- dissociation of adsorbed SiH₂I₂ into SiH₂I* and I* on Si-terminated MoSi₂(112) (tetragonal phase) bearing 2.4 (CH₃)₃CN per nm², 1.65 nm² surface supercell: optB88-vdW//rev-vdW-DF2 (remark: the same calculation in rev-vdW-DF2 missed its lab check on clean surfaces' barriers) activation energy from the adsorbed reactant 0.53 eV, reverse activation barrier from the separately adsorbed products 1.55 eV
- reaction Al(C2H5)(Cp)* → Al(Cp)* + C2H5* on Al/Cu-terminated η2-CuAl(001) (axes b < c < a): r2SCAN+rVV10//rev-vdW-DF2 (remark: the same calculation in rev-vdW-DF2 missed its lab check) activation energy from the adsorbed reactant 0.27 eV
- reaction Sc(Me-amd)Cp2* → Sc(CH3NC(CH3)NCH2)Cp2* + H* on Al/Sc-terminated Al3Sc(111) precovered with 10.3 Sc per nm², 2.03 nm² cell, Me-amd: N,N'-dimethylacetamidinate: r2SCAN+rVV10//rev-vdW-DF2 (remark: the same calculation in rev-vdW-DF2 missed its lab check on clean surfaces' barriers; may include the slab's own magnetism; the program warned about an electronic state; an adsorbate's ring lies on the surface, and has nearly left its metal; an adsorbed state may be short-lived; it may split as it lands; further bonds break past the saddle) activation energy from the adsorbed reactant 0.01 eV
- reaction Al(CH3CH(CH2)CH3)3* → Al(CH3CH(CH2)CH3)2* + CH3CH(CH2)CH3* on Al-terminated θ-CuAl2(001) precovered with 1.6 dmap per nm², 1.83 nm² cell, dmap: 1-dimethylamino-2-propoxide: rev-vdW-DF2 (remark: this method missed its lab check on clean surfaces' barriers; the layer rearranges into a higher form than its reference, and a lower one may exist; an adsorbed state may be short-lived; it may split as it lands; the surface itself rearranges) activation energy from the adsorbed reactant 0.41 eV
- reaction AlCl* → Al* + Cl* on Al/Rh-terminated RhAl(110) precovered with 4.9 AlCl per nm², 1.01 nm² surface supercell: rev-vdW-DF2 (remark: this method missed its lab check on clean surfaces' barriers; the barrier may be too high, as the path starts above the reactants' lowest state) activation energy from the adsorbed reactant 1.80 eV, transition-state destabilization relative to the clean surface, both energies referenced to the gas (positive = less stable) 0.99 eV
- reaction Co(EtCp)2* → Co(cyclo[C(CHCH3)CHCHCHCH])(EtCp)* + H* on Si-terminated CoSi2(111) precovered with 4.0 CH3 per nm², 1.49 nm² surface supercell: r2SCAN+rVV10//rev-vdW-DF2 (remark: the same calculation in rev-vdW-DF2 missed its lab check on clean surfaces' barriers; includes a transfer of charge that depends on the cell, and is probably overstated) activation energy from the adsorbed reactant 1.17 eV
- Al(CH₃)₂Cl* → Al(CH₃)Cl* + CH₃* on F-precovered, Al-terminated Al₃Ta(110) (15.1 F/nm²), 1.4 nm² surface supercell: RPBE//rev-vdW-DF2 (remark: the surface itself rearranges; the layer rearranges into a lower form than its reference; the layer has a lower arrangement that the search missed; the saddle has no imaginary mode on a rigid slab; counts from the reactant's rearranged layer; the search may have missed a lower arrangement of the layer; may include a further rebuilding of the surface) activation energy from the adsorbed reactant 2.33 eV
- reaction Ru(cymene)(tmm)* → Ru(cyclo[C(C(CH3)2)CHCHC(CH3)CHCH])(tmm)* + H* on Ru(0001) precovered with 7.5 NH per nm², 1.59 nm² cell, cymene: p-cymene, tmm: trimethylenemethane: RPBE//rev-vdW-DF2 (remark: the layer has a lower arrangement that the search missed; the reactant is unbound in this method, so this means little) activation energy from the adsorbed reactant 2.85 eV
- dissociation of adsorbed CH₃C(C)CH₃ into adsorbed CH₃C(C)CH₂ and H on the Al/Ru-terminated RuAl(110) surface: rev-vdW-DF2 (remark: this method missed its lab check) activation energy from the adsorbed reactant 0.63 eV
- the reaction CH3C(CH2)(CH3)N* → CH3C(CH2)CH3* + N* on Mo(110) precovered with 23.2 B per nm², 1.12 nm² cell: RPBE//rev-vdW-DF2 activation energy from the adsorbed reactant 1.15 eV, reverse activation barrier from the separately adsorbed products 1.30 eV, transition-state destabilization relative to the clean surface, both energies referenced to the gas (positive = less stable) 0.89 eV
- the reaction IrO2* → IrO* + O* on Ir(100): optB88-vdW//rev-vdW-DF2 (remark: the same calculation in rev-vdW-DF2 missed its lab check) activation energy from the adsorbed reactant 0.40 eV
- the reaction BH2N(C(CH3)(NCH(CH3)2))(CH(CH3)2)* → iPr-amd* + BH2* on Cu(111), iPr-amd: N,N'-diisopropylacetamidinate: optB88-vdW//rev-vdW-DF2 (remark: the same calculation in rev-vdW-DF2 missed its lab check; a lower, chelated state may have been missed) activation energy from the adsorbed reactant 1.18 eV
- reaction Al(acac)Cl2* → Al(acac)Cl* + Cl* on Al-terminated Ni2Al3(10-11), acac: acetylacetonate: optB88-vdW//rev-vdW-DF2 (remark: the same calculation in rev-vdW-DF2 missed its lab check) activation energy from the adsorbed reactant 0.10 eV, saddle-point energy with respect to the gaseous reactant -2.86 eV
- chlorine transfer to the surface (SiHCl₃* → SiHCl₂* + Cl*) on Si-terminated NiSi₂(111) with an initial Si adatom density of 15.6 nm⁻², 1.15 nm² surface supercell: r2SCAN+rVV10//rev-vdW-DF2 (remark: the same calculation in rev-vdW-DF2 missed its lab check on clean surfaces' barriers; the saddle is mainly another motion than the bond's breaking) activation energy from the adsorbed reactant 0.51 eV, saddle-point energy with respect to the gaseous reactant 0.15 eV, transition-state destabilization relative to the clean surface, both energies referenced to the gas (positive = less stable) -0.08 eV
- reaction RhCp(CO)2* → Rh(cyclo[CCHCHCHCH])(CO)2* + H* on Rh(211) precovered with 11.2 H per nm², 1.78 nm² surface supercell: optB88-vdW//rev-vdW-DF2 (remark: the same calculation in rev-vdW-DF2 missed its lab check on clean surfaces' barriers; an adsorbate's ring lies on the surface, and has nearly left its metal; the barrier may be too low, as DFT didn't follow the whole path; DFT didn't follow the whole path; the saddle is mainly another motion than the bond's breaking) activation energy from the adsorbed reactant 0.74 eV
- surface reaction CH₂NH₂_ads → CH₂_ads + NH₂_ads over Pt(111): optB88-vdW//rev-vdW-DF2 (remark: the same calculation in rev-vdW-DF2 missed its lab check) activation energy from the adsorbed reactant 1.89 eV